First-principles data

At the r2SCAN level, fcc Rh Σ7 (321)[-111] symmetrical tilt boundary containing Zn (most stable solute configuration, Γ = 1/0.81 atoms/nm²) shows a nearest Rh neighbour distance from the Zn solute of 2.47 Å, a Bader charge of the Zn solute of 0.42 e and an atomic volume of the Zn solute (Voronoi) of 13.9 Å3.
At the r2SCAN ΔSCF level, the complex formed by substitutional Al on the Sc site and a vacancy on the O sublattice (AlSc–VO) in C-type Sc2O3 (charge 0, on the Sc site with 6 O at 2.12 Å, atom: Sc with 5 O at 2.07 to 2.15 Å, 2.1 Å from the defect) (remark: such values missed their lab check, which had only other elements) shows a Sc 2p XPS chemical shift vs. the equivalent site in the defect-free crystal of -1.16 eV, a Sc 2p XPS chemical shift vs. the mean of all scandium sites in the defect-free crystal of -1.19 eV, an initial-state contribution to the Sc 2p core-level shift relative to the same site in the perfect crystal of -0.28 eV and a final-state term of the Sc 2p CLS (referenced to the equivalent site in the defect-free bulk) of -0.88 eV.
According to DD-PBE0 on HSE06 geometries, a vacancy of O next to a vacancy of O in ZrSiO4 (I41/amd) (charge -1, spin 1/2, about C2 symmetry) (remark: this charge is never the stable one) has a combined contribution of all oxygen atoms to the net spin magnetisation of 0.20 electrons, a combined contribution of all silicon atoms to the net spin magnetisation of 0.03 electrons and a combined contribution of all zirconium atoms to the net spin magnetisation of 0.77 electrons.
According to RPBE, Ta self-diffusion along the Σ3 (111)[1-10] symmetric tilt grain boundary in bcc Ta (remark: the same calculation in r2SCAN missed its lab check) has a V_Ta formation energy of 0.47 eV.
According to PBEsol on rescaled r2SCAN geometries, a free-standing [100] nanowire (d = 0.47 nm) of HfSi2 (No. 63) (4 atoms/cell, cell formula HfSi3, 300 K, I ∥ wire axis) (remark: not checked against measurements) has a conductance in the ballistic limit of 2.05 G₀, a Sharvin conductance per unit cross section GSh/A of 0.909 ×10¹⁵ S/m², a conductance per unit cross section relative to bulk in the ballistic limit of 2.42, a conductivity ratio σ/σ_bulk assuming equal, constant relaxation times of 3.00 and a majority-spin ballistic conductance fraction G_maj/(G_maj + G_min) of 51 %.
According to HISS, H interstitial in amorphous In-Al-O (In:Al = 2:1) (per-site values, averaged) (remark: a learned potential made the glass; not checked against measurements; leaves out levels buried in the valence band, so may be too shallow; some of its traps are shallow in r2SCAN, and may ionise in a larger cell) has an εKS − ε_CBM for the occupied defect state, charge -1, hydroxyl with two trapped electrons beside it of -1.06 eV.
At the RPBE//rev-vdW-DF2 level, the elementary step Al(C2H5)3Cl(ads) + ZrCl3(ads) → Al(C2H5)2Cl(ads) + Zr(C2H5)Cl3(ads) on Al-terminated D0_23 ZrAl3(110) (remark: the saddle is only one stage's, and another may be higher; DFT didn't follow the whole path) shows a barrier height from the separately adsorbed reactants of 0.60 eV.
According to r2SCAN+rVV10, the reaction SiH3CH3(g) → SiH2CH3* + H* (dissociative adsorption) at two neighbouring atoms of a step's edge (bare C and bare C) on stepped (0001) surface of 4H-SiC (bilayer step height), all other surface sites capped by H (lateral cell area of 2.62 nm²) has a change in zero-point energy on adsorption, before reaction of 0.02 eV and a difference in zero-point energy between the product and the separated reactants (product minus reactants) of 0.20 eV.
According to CCSD(T)//ωB97X-D3(BJ), the gas-phase ligand exchange Rh(CH2CHCH2)(CO)2 + GeH4 → RhH(CO)2 + GeH3CH2CHCH2 (remark: not checked against measurements; its basis overbinds saddles with such heavy atoms, so the barrier is probably too low) has a TS enthalpy at 298 K relative to separated reactants (singlet pathway, step 1 of 2) of 0.1 kJ/mol.
According to r2SCAN ΔSCF on r2SCAN+rVV10 geometries, an F atom (in C5HF6O2; bonded to C; one of 6 alike) of reacted hexafluoroacetylacetone (enol) (split into C5HF6O2 (on Ta) and H (on Ta)) on bare θ-TaN(0001), ending in Ta (adsorbate coverage of 1.12 per nm²) (remark: its lab check passed, but had no case like this; the surface is metastable, as it has a lower form; other products may be lower) has a F 1s BE (vs. EF, one-point calibration to experiment) of 687.12 eV.
At the RPBE//rev-vdW-DF2 level, the reaction MoCp2Cl2* → MoCpCl2* + (Cp)* on Mo(110) precovered with 3.4 C2H5 per nm² (1.75 nm² cell) (remark: the clean surface's value is doubtful; the clean surface was searched harder than the layer; only an estimate, as no saddle converged) shows a TS energy shift, covered minus clean surface, gas-referenced of 1.40 eV.
At the HISS level, F_i in amorphous InGaZnO4 generated with a cooling rate of 3 K/ps (at a site where it rests at charge -1 as a fluoride ion, with F bonded to Zn at 2.04 Å, In at 2.23 Å, Zn at 2.30 Å, In at 2.43 Å, Fermi level at the conduction band minimum, against ½F2) (remark: a learned potential made the glass; not checked against measurements; one site in one model; includes a lasting rearrangement of the glass) shows a formation energy of the defect in the -1 charge state of -3.92 eV.
According to PBEsol on rescaled r2SCAN geometries, Cl bound to the Si vacancy in ZrSi2 (No. 63) (energetically preferred Si site, 10 Si and 4 Zr around Cl, vacancy creation energy counted, Cl supplied by HCl giving off H2, removed Si transferred to its elemental reservoir) (remark: not checked against measurements) has a solution energy without ZPE correction of 2.28 eV and an energy of solution corrected for zero-point vibrations using r2SCAN frequencies of 2.26 eV.
According to r2SCAN+rVV10, the band of the bend of OH bonded to two La (mixed with the bend of OH bonded to three La; one mode per cell) at the reacting site after the step O-H* + HfCl4 → O-HfCl3* + HCl on hydroxyl-terminated hexagonal La2O3(0001) with a surface OH density of 10.0 nm⁻² (A_cell = 1.2 nm²) (remark: one of several forms of this termination; the product may have lower forms; less sure, as it couples to atoms that were held) has a relative contribution of the named vibration to the band of 53 %.
At the r2SCAN level, the complex formed by substitutional N on the O site and a vacancy on the O sublattice (NO–VO) in rhombohedral AlLaO3 (No. 167) (q = +3) shows a Q_O (Bader, single atom at r = 3.5 Å from the defect centre) of -1.56 e, a Q_La (Bader, single atom at r = 3.6 Å from the defect centre) of 2.15 e, a Q_O (Bader, single atom at r = 3.7 Å from the defect centre) of -1.56 e and a Q_O (Bader, single atom at r = 4.8 Å from the defect centre) of -1.57 e.
According to r2SCAN, a Ga atom (bonded to 4 O; 2.40 Å from the defect) at an O vacancy (charge +2; the missing O was bonded to 2 Ga and 1 Zn; nearest metals Ga at 1.8 Å, Zn at 2.3 Å, Ga at 2.4 Å, Ga at 3.1 Å and Ga at 3.1 Å) in amorphous Ga-Zn mixed oxide with a molar Ga-to-Zn ratio of 2:1 (remark: not checked against measurements; a learned potential made the glass; without the cell's charged background, about 0.2 eV higher per unit of positive charge; with the core hole its sign may differ) has an initial-state chemical shift of the Ga 1s binding energy from its mean in the defect-free film of 0.34 eV and an initial-state Ga 1s core-level shift (CLS) from the same atom's binding energy in the pristine structure of 0.67 eV.
At the r2SCAN-D4//ωB97X-D3(BJ) level, the product complex of the gas-phase ligand exchange TiHCpCl2 + AlH3 → TiH2CpCl + AlH2Cl (spin-zero state) (remark: not checked against measurements) shows a ΔH(298 K) relative to separated reactants of -144.4 kJ/mol.
At the r2SCAN level, a Ga atom (bonded to 4 O at 1.79 to 1.91 Å) in Ga2O3 in the amorphous state (defect-free, melt-quenched sample 8) (remark: such values missed their lab check; a learned potential made the glass) shows a ⁷¹Ga QCC (C_Q) of 20.1 MHz and a ηQ of 0.62.
According to HSE06, the complex formed by substitutional Al on the Ti site and substitutional Ga on the Ti site (AlTi–GaTi) in rutile TiO2 (No. 136) (charge -1, spin 1/2, about C1 symmetry, nucleus: Ti with 6 O at 1.88 to 2.01 Å, 4.52 Å from the atom with the most spin) (remark: this charge is never the stable one) has a smallest-magnitude principal value of the ⁴⁷Ti hyperfine tensor of -0.12 MHz, a ⁴⁷Ti principal hyperfine coupling constant (intermediate in magnitude) of -0.14 MHz, a ⁴⁷Ti hyperfine matrix eigenvalue with the largest absolute value of -0.60 MHz and a core-polarization contribution to the ⁴⁷Ti isotropic hyperfine coupling of 0.00 MHz.
According to optB88-vdW//rev-vdW-DF2, Ir(CH2CHCHCH2)Cp adsorbed on Ir(111) precovered with 1.9 (Cp) per nm² (1.61 nm² cell) (remark: the same calculation in rev-vdW-DF2 missed its lab check on clean surfaces; the layer has a lower arrangement that the search missed) has a formation energy (against Ir(CH2CHCHCH2)Cp(g)) of -1.11 eV.
At the ωB97X-D3(BJ) level, an intermediate of the gas-phase reaction HfCl4 + Si(OH)3(Si(OH)3) → Hf(Si(OH)3)Cl3 + SiCl(OH)3 (singlet, whose only reacting bonds are the old Si-Si and the new Si-Cl, off the path; second reactant: a molecular model of an oxygen vacancy, which is an Si-Si bond; surface modeled: silica) shows a Hf–Cl separation for the bond that undergoes scission in the reaction of 4.85 Å, a MBO(Hf–Cl) for the bond broken during the reaction of 0.00, a length of the silicon–silicon bond that breaks during the reaction of 2.30 Å, a Mayer bond order of the Si-Si bond cleaved in the reaction of 0.91, a Hf-Si bond distance (bond that forms during the reaction) of 3.51 Å and a Mayer bond order (MBO) of the Hf–Si bond created during the reaction of 0.00.
According to PBEsol, the band of the bend of OH bonded to B (mixed with the Si-O stretch of O bonded to B and Si; B-O stretch of O bonded to B and Si; the highest in wavenumber of 3 such; one mode per cell) at the reacting site before the step B-O-H* + Hf(NMe2)4 → B-O-Hf(NMe2)3* + HNMe2 (earlier: BCl3 binds at O-H and loses Cl as HCl, then H2O replaces the grafted group's Cl with OH, releasing HCl (twice)) on hydroxylated α-cristobalite SiO2(101) (single silanols, 4.9 OH/nm²) (A_cell = 1.6 nm²) (remark: not checked against measurements; rough, from few k-points) has an infrared band strength per cell, summed over the two in-plane axes of 160 km/mol.
According to PBEsol on HSE06 geometries, the complex formed by substitutional Sc on the Zr site and a vacancy on the O sublattice (ScZr–VO) in m-ZrO2 (charge 0, spin 1/2, on the O site with 3 Zr at a mean 2.09 Å, about C1 symmetry, nucleus: Zr with 7 O at 2.06 to 2.27 Å, 3.4 Å from the atom with the most spin) (remark: hardly checked against measurements for such a metal; much of the isotropic part may be the PAW potential's error; the isotropic part is numerically unsure by about 3 MHz; the orbital term is left out, and may be large; the isotropic part lacks core polarization) has an isotropic hyperfine parameter a for zirconium-91 of -8.68 MHz.
At the HSE06 level, substitutional Au on the Si site (AuSi) in zinc-blende Si0.5Ge0.5 (No. 216) (an ordered alloy, charge 0, spin 1/2, about Cs symmetry, nucleus: Ge with 3 Si at 2.38 to 2.41 Å and 1 Au at 2.51 Å, with the most spin, mean of 2 alike) (remark: not the lowest state that a search found; the ground state is unsure; sensitive to the k-mesh; rough, as it's sensitive to the k-mesh; the isotropic part lacks core polarization) shows a principal HFCC A(⁷³Ge), smallest in magnitude of -28.8 MHz, a ⁷³Ge hyperfine principal value A2 (ordered by magnitude) of -29.2 MHz and a germanium-73 hyperfine interaction along the principal axis of strongest coupling of -60.9 MHz.